Calculated properties

Calculations on a titanium adatom on osmium (0001) with r2SCAN+rVV10 (remark: this method missed its lab check on metal adatoms) yield an adatom adsorption energy E_ads (gas-phase atom as zero, negative if bound) of -6.041 eV.
Calculations on N_i–P_N in alpha-gallium(III) nitride (charge +1, C1 symmetry, local vibrational mode: the 4th highest of 6 found about its light atoms, mostly of atoms other than the defect's P and N, in a phonon gap) with DFT-r2SCAN (remark: its lab check passed, but had no case like this) yield an isotopic shift in harmonic frequency on replacing ¹⁴N with ¹⁵N at a site 1.78 Å from the defect's P of -9.0 cm-1.
Calculations on S on F's site in α-AlF3 (space group R-3c) with G0W0 from r2SCAN + r2SCAN relaxation energies (remark: an unsure finite-size correction; the host's gap may be too narrow; not converged with the cell's size; not checked against measurements) yield an E(3+/+) - E_VBM of 4.60 eV.
With r2SCAN+rVV10//rev-vdW-DF2, we obtain for CH3CO adsorbed on Al-terminated NiAl(100) (remark: the same calculation in rev-vdW-DF2 missed its lab check) an energy of formation from CH4(g), H2O(g) and H2(g) of 0.50 eV.
Calculations on Zr on Hf's site next to interstitial H in monoclinic HfO2 (space group P21/c) (charge 0, spin 1/2, about C1 symmetry, nucleus: O with 3 Hf at 2.13 to 2.21 Å and 1 Zr at 2.21 Å, 2.21 Å from the atom with the most spin) with DFT-HSE06 (remark: this charge is never the stable one) yield a ¹⁷O principal hyperfine coupling constant (smallest in magnitude) of 1.86 MHz, an intermediate-magnitude principal value of the ¹⁷O hyperfine tensor of 2.17 MHz, a ¹⁷O A-tensor eigenvalue of largest magnitude of -6.88 MHz and a core spin-polarisation contribution to A_iso(¹⁷O) of 1.19 MHz.
With HSE06 on r2SCAN geometries, we obtain for a Zn atom (bonded to 5 O; to 6 O without the defect; 2.97 Å from the defect) at an O vacancy with one H 2.5 Å away (charge -1; as H on metal; the missing O was bonded to 2 Ga and 2 Zn; the metals nearest to the vacant site are Zn at 1.6 Å, Ga at 2.1 Å, Ga at 2.2 Å, Zn at 2.4 Å and Ga at 3.6 Å) in amorphous gallium zinc oxide with an atomic Ga:Zn ratio of 2:1 (remark: such values missed their lab check; a learned potential made the glass; metals trap two of the electrons) a QCC C_Q for Zn-67 of 21.7 MHz.
Calculations on the reaction Ni(Me2amd)2* → Ni(Me2amd)2(g) (Me2amd = N,N'-dimethylacetamidinate) at the added Ni atom (originally bonded to 4 Cl) on NiCl2(10-14) slab with one more NiCl2 unit (surface area of 1.44 nm² per cell) with r2SCAN+rVV10 (remark: not checked against measurements; another spin state is close in energy) yield an etch product desorption energy of 2.66 eV.
Calculations on an O atom (neighbours Ga at 1.87 Å (which has 5 O), Ga at 1.87 Å (4 O), Ga at 1.96 Å (5 O)) in low-density a-InGaZnO4 (ρ = 4.75 g/cm³) (no defects, quench #7, broadening = 1 eV, energy calibrated to expt. ZnO peak) with r2SCAN with half a core hole (remark: not checked against measurements; a learned potential made the glass) yield a X-ray absorption cross-section σ at O K-edge peak 1 of 2 of 1.30 Mb and a X-ray absorption cross-section σ at the 2nd of 2 O K-edge peaks of 1.27 Mb.